{"compound": "A15 V₃Au", "method": "mBEEF", "electronic DOS in a window of about ±0.2 eV centered on the Fermi energy [states/eV per atom]": 1.623}
{"compound": "Co₂Al₃Si", "space_group": "Pn3̄m, #224", "method": "LDA", "electronic DOS in a window of about ±0.4 eV centered on the Fermi energy [states/eV per atom]": 0.606, "formation energy referenced to the Fm3̄m phases of CoSi₂ and CoAl₂ [meV atom⁻¹]": -11.59}
{"compound": "AgZn₂", "space_group": "P3̄m1, #164", "method": "HSE", "K0 [GPa]": 82}
{"compound": "LiCdIrH₆", "space_group": "F4̄3m, #216", "method": "PET-MAD-S 1.6 (machine-learned potential)", "wavenumber of the lowest-lying optical phonon at the Brillouin zone centre (negative if imaginary) [1/cm]": 92.88}